Simulation summary

1,2,4-triazole adsorbed on β-Si3N4(0001) with 6.0 NH2 and 6.0 NH per nm², not dissociated, surface concentration 0.67E14 cm-2
functional: r2SCAN+rVV10
shortest hydrogen-to-acceptor distance, N-H···N, with the H from the adsorbate: 1.78 Å
largest change in N-H bond length on adsorption: 0.038 Å
largest change in C-N bond length on adsorption: -0.008 Å
largest-magnitude change in N-N bond length on adsorption (signed): 0.002 Å

SOCl₂ adsorbed on α-cristobalite SiO₂(101) with 4.9 × 10¹⁴ single silanols per cm², not dissociated, surface concentration 0.61E14 cm-2
functional: r2SCAN+rVV10
length of the shortest O-H···O H-bond, measured from the surface H atom to the acceptor: 1.89 Å
largest change in S-Cl bond length on adsorption: -0.023 Å
largest change in S-O bond length on adsorption: 0.014 Å